Simulation summary

## Rb5ZnGeBr3 [P21/m]
r2SCAN results
density ρ: 3.40 g cm⁻³
energy relative to the most stable decomposition products: 14 meV atom⁻¹
cohesive energy per atom: 2.56 eV/atom

## Y4B3 [Cmcm]
r2SCAN results
density ρ: 4.50 g cm⁻³
energy relative to the most stable decomposition products: 63 meV atom⁻¹
cohesive energy per atom: 5.35 eV/atom
N(EF): 0.72 per eV per atom